## P-substituted SiGe (F-43m, 3.12% P occupancy on the Ge site, 7.3×10²⁰ cm⁻³), periodically doped ordered alloy, neutral impurities, r2SCAN cell parameters from before doping, excluding SOC
HSE06 on r2SCAN geometries results
remark: not checked against measurements
band velocity at the Fermi surface normalized to the undoped band's (corrected for the dopant array's band folding): 0.97
unfolded-band spectral weight at kF: 89 %
site-projected band weight on P (Fermi surface): 5.2 %
contribution of the replaced host atom to the band at the Fermi surface before doping: 1.7 %

## LaPt2Ge2 (P4/nmm, no. 129), structure optimized with r2SCAN
LAK results
ballistic conductance per unit area across the (001) plane: 0.241 ×10¹⁵ S/m²
ballistic conductance per unit area across the (100) plane: 0.643 ×10¹⁵ S/m²
ballistic conductance per unit area across the (110) plane: 0.640 ×10¹⁵ S/m²
ballistic conductance per unit area across the (101) plane: 0.598 ×10¹⁵ S/m²
ballistic conductance per unit area across the (111) plane: 0.614 ×10¹⁵ S/m²

## surface-bound cyclohexa-1,3-diene on the (10-11) facet of Ru, chd: 1,3-cyclohexadiene
rev-vdW-DF2 results
remark: this method missed its lab check on binding energies; some starts fell apart, so it may be short-lived
adsorption free energy in the harmonic approximation at 200 °C and 10 Pa: -1.39 eV
adsorption free energy in the harmonic approximation at 300 °C and 10 Pa: -1.10 eV
adsorption free energy in the harmonic approximation at 400 °C and 10 Pa: -0.81 eV

## aqueous reaction Si(CH3)2(OH)-CH3 + H2O (Si–C cleavage, low-k organosilicate cluster model), 3 further explicit waters, in pure water, dissociative path
r2SCAN-D4/SMD//B3LYP-D4 results
remark: this method missed its lab check
activation free energy at 25 °C (largest rise from the reactants or any earlier minimum): 178.4 kJ/mol
log10 of the reaction rate per bond in 1/s from the Eyring equation for pure water at 25 °C: -18.5

## wet-etch step in which aqueous H2O2 breaks the In-O bond of the In2O3 cluster model In(OH)F(H2O)-OIn(OH)2(H2O) while keeping its own O-O bond, 3 added explicit waters, c(etchant) = 1 mol/L, via initial addition of the new group to the metal
ωB97M-V/SMD//B3LYP-D4 results
remark: this method missed its lab check; includes the metal's uptake of water; the metal may hold too few waters; forms with a further bridge, which can be much lower, were left out
Gibbs free energy of the reactant complex relative to the separated reactants at 25 °C: -42.8 kJ/mol
activation free energy from the separated reactants to the first transition state (In–O bond formation) at 25 °C: -11.3 kJ/mol
ΔG(INT1) at 25 °C relative to separated reactants (scissile bond intact, incoming non-water ligand coordinated to the metal): -35.8 kJ/mol
second-intermediate free energy referenced to the free reactants (bond not yet broken, entering group other than water bonded to the metal, 25 °C): -49.0 kJ/mol
TS3 free energy vs. free reactants (H transfer with In-O bond rupture, 25 °C): 4.3 kJ/mol
ΔG(separated reactants → product complex) at 25 °C: -20.3 kJ/mol

## hafnium metal (P63/mmc, no. 194), intrinsic I2 fault on the (0001) plane, 3% out-of-plane tensile strain, with work against the resulting constant stress counted in the energy
LDA on r2SCAN geometries results
remark: not checked against measurements
fault energy per unit area: 303 mJ/m²

## dissociation step *Al(C2H5)3F → *Al(C2H5)2F + *C2H5 on the (110) facet of IrAl terminated by both Al and Ir
rev-vdW-DF2 results
remark: this method missed its lab check; a bond is so stretched that an adsorbate may be little more than its pieces
activation barrier relative to the adsorbed reactant: 0.15 eV

## amorphous In-Ga-Zn oxide (In:Ga:Zn = 1:3:6), Zn atom (bonded to 4 O; 2.76 Å from the defect) at interstitial H (charge -1; as H on metal; nearest metals Zn at 1.6 Å, Zn at 1.7 Å, Ga at 2.3 Å, Zn at 2.8 Å and In at 3.1 Å)
LAK on r2SCAN geometries results
remark: such values missed their lab check; a learned potential made the glass; usually not the lowest form at this charge
C_Q (e²qQ/h) of ⁶⁷Zn: 24.6 MHz

## low-density amorphous InGaZnO4 (4.75 g/cm³), Ga atom (bonded to 4 O; 3.61 Å from the defect) at interstitial H (charge -1; as H on metal; nearest metals In at 1.8 Å, Ga at 2.8 Å, In at 3.1 Å, In at 3.1 Å and Zn at 3.2 Å)
r2SCAN results
remark: not checked against measurements; a learned potential made the glass; usually not the lowest form at this charge; without the cell's charged background, about 0.2 eV higher per unit of positive charge; with the core hole its sign may differ
Ga 1s binding energy shift without final-state effects, relative to the Ga average in the defect-free film: -0.21 eV
initial-state Ga 1s core-level binding energy shift relative to the same atom in the defect-free structure: -0.05 eV

## In-Ga-Zn oxide (amorphous, 5:1:3 metal atomic ratio), O atom (bonded to 3 In and 1 Zn; to 2 In and 1 Zn without the defect; 3.43 Å from the defect) at an O vacancy (charge 0; the missing O was bonded to 4 In; nearest metals In at 1.8 Å, In at 2.2 Å, In at 2.3 Å, In at 2.5 Å and In at 3.7 Å)
r2SCAN results
remark: such values missed their lab check; a learned potential made the glass
¹⁷O quadrupole coupling C_Q (eQV_zz/h): 2.46 MHz
asymmetry parameter η of the electric field gradient tensor: 0.69

## amorphous HfO2 with 6.7 OH per nm², reaction [C2H5S]* + Hf(NMe2)4 → NMe2* + [C2H5S]Hf(NMe2)3 (Hf(NMe2)4 = tetrakis(dimethylamido)hafnium) at a full inhibitor layer of ethanethiol (bound by EtSH + OH* → C2H5S* + H2O; 3.3 per nm²), 1.19 nm² cell
r2SCAN+rVV10 results
remark: not checked against measurements; in the adsorbed product the ligand only bridges to the surface; one patch of a glass that a learned potential made
energy change of reaction from isolated reactants to adsorbed products: -0.70 eV

## copper dialuminide (I4/mcm, no. 140), Cu monovacancy (V_Cu)
PBEsol + defect scattering theory results
remark: not checked against measurements
Δρ0,avg/c in the dilute limit: 2.18 μΩ cm per at.%

## (101)-oriented α-cristobalite SiO2 with a single-silanol surface concentration of 4.9 × 10¹⁴ cm⁻², C atom (in C6H17HfN2Se; bonded to 3 H and N; one of 2 alike) of the adsorbed product of the step O-Hf(NEtMe)3* + H2Se → O-Hf(NEtMe)2(SeH)* + HNEtMe (earlier: Hf(NEtMe)4 binds at O-H and loses NEtMe as HNEtMe), adsorption density 0.61 nm⁻²
r2SCAN ΔSCF on r2SCAN+rVV10 geometries results
remark: not checked against measurements; the product may have lower forms
C 1s core-level shift relative to C bonded to 3 H and one N in gas-phase Hf(NEtMe)4: -0.14 eV
C 1s initial-state shift vs. C bonded to 3 H and N in TEMAHf vapor: 0.26 eV
final-state term ΔE_final of the C 1s binding-energy shift from C with 3 H and one N as nearest neighbours in Hf(NEtMe)4 vapour: -0.40 eV

## In-Ga-Zn oxide (amorphous, 10:1:1 metal atomic ratio), In atom (neighbours O at 2.04, 2.05, 2.09 and 2.24 Å; nearest metal Zn at 2.98 Å; 2.43 Å from the defect) at an O vacancy (charge +1; the missing O was bonded to 4 In; nearest metals In at 2.2 Å, In at 2.3 Å, In at 2.4 Å and In at 2.7 Å)
LAK on r2SCAN geometries results
remark: not checked against measurements; a learned potential made the glass; it may ionize in a larger cell; the isotropic part lacks core polarization; this form is never the stable one in HSE06
A_iso(¹¹⁵In): 188 MHz
¹¹⁵In A-tensor principal value (smallest by absolute value): 185 MHz
intermediate-magnitude principal value of the ¹¹⁵In hyperfine tensor: 188 MHz
¹¹⁵In HFCC (largest-magnitude principal component): 190 MHz

## nickel disilicide (210) (Fm-3m, no. 225), outer planes as cut: Si2/Ni/Si2/Ni at depths of 0.0/0.6/1.2/1.8 Å
optB88-vdW//rev-vdW-DF2 results
remark: not checked against measurements
WF: 4.94 eV
lab value: NiSi2 (Fm-3m): work function = 5.03 eV

## S + Cs system (two neutral atoms in free space), lowest-energy electronic state found
scalar-relativistic r2SCAN results
energy of the next electron configuration found above the lowest at 1.2 Å separation: 0.37 eV
energy of the next electron configuration found above the lowest at 1.3 Å separation: 0.32 eV
energy of the next electron configuration found above the lowest at 2.4 Å separation: 0.96 eV

## rutile TiO2 with 1 Ga for Ti and 1 Cl for O in 8 formula units, lowest arrangement found, stress-free, space group Cm, the ideal rutile cell's axes a ≤ b
LDA results
remark: not checked against measurements; undoped rutile TiO2 comes out much too soft; includes local shifts around the defects
site-averaged Ti polar displacement δa: 0.064 Å
mean polar displacement Δ_Ti along b: 0.064 Å
polar displacement parallel to c averaged over titanium sites: 0.059 Å

## ordered Hf0.5Zr0.5O2 (Pc, no. 7), N at the O position (N_O), polar orthorhombic phase, Hf and Zr in alternate (001) planes, charge +3, on the O site with 2 Zr at 2.04 to 2.16 Å and 1 Hf at 2.13 Å, atom: Hf with 6 O at 2.05 to 2.13 Å and 1 N at 2.19 Å, 2.2 Å from the defect
r2SCAN results
net Bader charge on Hf in the ground state: 2.59 e
Δq_Bader(Hf) relative to the pristine bulk: -0.07 e

## In0.5Al0.5As grown pseudomorphically on In0.5Ga0.5As(001), mean line of the regular Al atoms inside the In0.5Al0.5As in a stack
PBEsol ΔSCF on HSE06 geometries results
remark: one small model of the interface; the alloy is an ordered stand-in
energy separation between the Al 2p core level and the In0.5Ga0.5As VBM, after calibration to one experimental XPS peak: 73.86 eV

## YAl (Cmcm, no. 63), Y randomly substituted for Al, 6.2 defects per 100 lattice sites, i.e. 12% of the Al sublattice
LDA on PBEsol geometries results
remark: even the perfect host changes shape in PBEsol, so it may not keep this structure; a cell changed shape, which a film might not allow
DOS at EF: 1.1 states/(eV atom)

## Br in place of one Mo atom 2.5 Å below the Mo(111) surface
r2SCAN+rVV10 on rescaled rev-vdW-DF2 geometries results
remark: the same calculation in rev-vdW-DF2 missed its lab check on pure metals
substitution energy of Br for Mo (Br referenced to gas-phase HBr minus ½ H2, Mo to solid Mo): 4.57 eV
impurity segregation energy, E(this site) − E(same site type 5.2 Å deep): 0.27 eV

## electron-impact cracking of SiHClBr2 gas to SiClBr2⁺ + H + 2e⁻
ωB97M-V//ωB97X-D3(BJ) results
remark: not checked against measurements
thermochemical threshold at 0 K: 11.41 eV

## near-interface O vacancy in Al2O3/GaN(0001), 0.8 Å into the amorphous Al2O3 from interface 1, the Ga face, (0001), of GaN against Al2O3, total charge 0, reaction: the O vacancy + H2 → 2 H on its cations
HSE06 results
remark: one path at one site in one model; not checked against measurements
energy of the initial state with respect to the neutral site plus free H2: 0.82 eV
apparent reaction barrier measured from the isolated neutral site and gaseous H2: 2.07 eV
energy of the final state with respect to the neutral site plus free H2: -0.09 eV

## N_O in amorphous In-Zn oxide (In:Zn = 1:3), O site originally coordinated by three Zn at 1.93, 2.02 and 2.03 Å and one In at 2.11 Å
r2SCAN results
remark: a learned potential made the glass; not checked against measurements, and a related check on crystals missed; a single hole may be bound too weakly; one site in one model
donor ionization energy (+1/0): 0.63 eV
E_CBM - E(0/-1): 0.33 eV
E(+1/0) - E_VBM: 0.32 eV
acceptor ionization energy (0/-1): 0.62 eV